pseudowollastonite-type barium metagermanate (C2/c), Al(Ge), site multiplicity 4, Wyckoff letter e, coordinates 0 0.83 0.25 by HSE06 hybrid DFT -> transition level above valence band (+1/0) 1.02 eV, transition level below conduction band (+1/0) 4.39 eV, transition level above valence band (0/-1) 1.37 eV, transition level below conduction band (0/-1) 4.05 eV
MgCdO2 (R-3m), neutral V(Cd), Cd-rich chemical potentials by r2SCAN meta-GGA -> unrelaxed formation energy 5.59 eV, change of net moment 2 μB
Ra2In2O5 (Ima2), Sn(In), Wyck. 4a, frac. coords. 0 0 0.5 by DD-RSH-CAM -> transition level above valence band (+1/0) 2.83 eV, transition level below conduction band (+1/0) 0.01 eV
Ag2GeTeS2 (Imm2), H(i), optimal growth conditions for forming the defect by r2SCAN+rVV10 with HSE06 band edges -> formation energy with Fermi level in mid gap 1.21 eV
magnesium tin nitride (MgSnN2) (I-42d), H(i), optimal growth conditions for forming the defect by r2SCAN with HSE06 band edges -> formation energy with Fermi level in mid gap 0.35 eV
LiBeP (P4/nmm), Li(Be), optimal growth conditions for forming the defect by r2SCAN with HSE06 band edges -> formation energy with Fermi level at valence band top (charge 0) 0.86 eV, formation energy with Fermi level at valence band top (charge -1) 0.88 eV
Ba8Al10O5(BO3)12 (P-1), B(Al), most favourable growth environment for this defect, position 2i, (x, y, z) = (0.05, 0.16, 0.01) by r2SCAN with HSE06 band edges (remark: further charges may be stable) -> formation energy with Fermi level in mid gap 0.62 eV
C16H36Ag2N4O5(20-1) surface (C2), outermost layer H, subsurface H and CH5N, from the bulk band edges by HSE06 hybrid DFT -> ionization potential 5.43 eV
Ruddlesden-Popper distrontium stannate (I4/mmm), Sn(Sr) by r2SCAN with HSE06 band edges (remark: further charges may be stable) -> emission width at 300 K (hole capture at charge +1) 0.69 eV
Sc2Nb(100) surface (C2/m), outermost layer Sc, subsurface ScNb by r2SCAN meta-GGA -> outer atoms move out from slab middle (Sc) 0.02 Å
rock-salt manganous oxide(110) surface, outermost layer MnO, subsurface MnO, from the bulk band edges by r2SCAN+U -> electron affinity 2.43 eV
La3SbS6 (Cmc21), Sb(S), at (0.16, 0.24, 0.78) on the 8b Wyckoff position by r2SCAN+rVV10 with HSE06 band edges (remark: further charges may be stable) -> zero phonon line (hole capture at charge -1) 1.00 eV, relaxation energy (hole capture at charge -1) 0.48 eV, mean phonon energy (hole capture at charge -1) 20 meV, classical barrier to nonradiative capture (hole capture at charge -1) 0.14 eV, emission peak if radiative (hole capture at charge -1) 0.52 eV, emission width at 300 K (hole capture at charge -1) 0.38 eV